Calculated properties

Formula; Space group; Functional; Remark; Mixing enthalpy with respect to Fm-3m SrO and Fm-3m MgO [meV atom⁻¹]
MgO4Sr3; Pm-3m, no. 221; LDA; doubtful: the cell and its end members may not have kept one structure; 224.6